According to r²SCAN+rVV10, Hf(OMe)4 adsorbed on Ru(0001), with a full layer of H in fcc hollows (adsorbed without dissociation, 0.99/nm²) has a net charge of the adsorbed species by Bader partitioning of -0.01 e and a change in surface work function due to the adsorbate of -0.90 eV.
According to rev-vdW-DF2, Co(cyclo[CCHCHCHCH])(CO)2* on the Co(0001) surface (remark: some starts fell apart, so it may be short-lived) has a net charge of the adsorbed species by Bader analysis of -1.17 e, a work function shift on adsorption at 1 adsorbate per 1.33 nm² of -0.26 eV and a maximum harmonic vibrational wavenumber of the adsorbate of 3085 cm-1.